DFT results

With PBEsol+DMFT, we obtain for the (100) surface of ScRhAu2 (I4/mmm) (3.9 Å film) a largest paramagnetic-state d-shell local moment at long times of 0.073 Bohr magnetons, a max. instantaneous d moment of 1.180 Bohr magnetons and a m*/m<sub>band</sub> of 1.069.

Calculations on TiCoNiCu (P4mm, no. 99) with PBEsol+DMFT yield a largest paramagnetic-state d-shell local moment at long times of 0.276 Bohr magnetons, a max. instantaneous d moment of 1.608 Bohr magnetons and a m*/m<sub>band</sub> of 1.522.